We ran PBEsol on substitutional silver on the zinc site (AgZn) (site 2 of 5) in trigonal cadmium zinc oxide CdZn5O6 in P3m1 (on 1 of 20 sublattice sites) (remark: doubtful) and found that its total magnetization of the cell is 0.368 Bohr magnetons and its maximum spin magnetic moment on a single atom is 0.130 Bohr magnetons. We ran HSEsol on trigonal ordered HgSe0.5Te0.5 in P3m1 and found that its computed electronic band gap is 0.00 eV. When rhombohedral titanium vanadium carbide TiVC2 in R-3m is calculated with PBE, the E_f is -0.71 eV atom⁻¹. We ran PBE on the (010) face of monoclinic HfO2 in P21/c (7.8 Å thick) and found that its electron affinity is 1.91 eV. Experimentally, HfO2 (phase not stated) has an electron affinity of 2.7 eV.